Calculated properties

Q: What does binary-encounter-Bethe (BEB) theory on G0W0 levels//ωB97X-D3(BJ) give for gaseous BF3(thf) (name: trifluoro(tetrahydrofuran)boron) (remark: not checked against measurements)?
A: The total electron-impact ionization cross section at 200 eV is 14.0 Å², the total electron-impact ionization cross section at 500 eV is 8.79 Å² and the total electron-impact ionization cross section at 1000 eV is 5.48 Å².

Q: What does binary-encounter-Bethe (BEB) theory on G0W0 levels//ωB97X-D3(BJ) give for gaseous Si(CF3)4 (name: tetrakis(trifluoromethyl)silane) (remark: not checked against measurements)?
A: The total electron-impact ionization cross section at 200 eV is 19.9 Å², the total electron-impact ionization cross section at 500 eV is 13.3 Å² and the total electron-impact ionization cross section at 1000 eV is 8.52 Å².

Q: What does binary-encounter-Bethe (BEB) theory on G0W0 levels//ωB97X-D3(BJ) give for gaseous GeF4(NCMe) (name: (acetonitrile)tetrafluorogermanium) (remark: not checked against measurements)?
A: The total electron-impact ionization cross section at 200 eV is 11.6 Å², the total electron-impact ionization cross section at 500 eV is 7.40 Å² and the total electron-impact ionization cross section at 1000 eV is 4.65 Å².